Q: What does r²SCAN give for the (210) face of CsCl-type MgPd?
A: The surface formation energy is 1.42 J m⁻².

Q: What does r²SCAN give for BaPoO3 (Pnma)?
A: The net magnetic moment μ is 0.00 Bohr magnetons per atom.